DFT results

[r2SCAN+U] O4TiV2 [Fd-3m]: magnetic moment = 0.00 μB/atom